DFT results

tetragonal YPdBi2 (No. 129), (100)-oriented surface, 9.2 Å thick film | r²SCAN | work function: 3.93 eV
orthorhombic MgCoCuO4 (No. 74) | r²SCAN | largest spin moment on one atom: 0.999 μB
ScInS3, Vac_S[0] (next to 1 In and 2 Sc) in a sheet, 20-atom supercell | GGA-PBEsol (remark: doubtful) | ionization energy: 6.19 eV
hexagonal Sc4C2SbP (No. 187), Bi_Sb, substituted fraction x = 1/4 | r²SCAN | density of states within about 0.4 eV of the Fermi level: 0.214 states/eV per atom
KLiAg2I4 (I222) | GGA-PBEsol | volume: 33.8 Å³/atom
RuIrO4 (Cmmm), F substituting for O (next to 2 Ir and 1 Ru), 1 in 16 | r2SCAN+D3(BJ)-ATM | substitution energy: -0.12 eV
rhombohedral KNa2Ag3P2 (No. 166), Na_i[0], 32-atom host supercell, chemical potentials taken from the elemental phases | r2SCAN+D3(BJ)+SOC | formation energy: 1.08 eV
tetragonal InAlSb2 (No. 115), (100)-oriented surface, 15.7 Å thick film | HSE | calculated smallest direct gap: 1.259 eV
U4O8Br3Cl, 2D sheet | r²SCAN | net magnetic moment: 0.25 μB/atom
Sr2RhZn (R3m) | GGA-PBEsol | bulk modulus: 26 GPa
triclinic Rh3Ga5 (No. 2), Al_Ga (site 2 of 5), substituted fraction x = 1/20 | r²SCAN | lattice constant a: 4.964 Å | lattice constant b: 6.649 Å | lattice constant c: 7.889 Å | mean distance from the doped site to its 7 nearest neighbours: 2.573 Å | change in volume per atom: -0.149 %
RhGe4 (P3121), (10-10) surface, 8.9 Å film | GGA-PBEsol | surface energy: 1.18 J/m2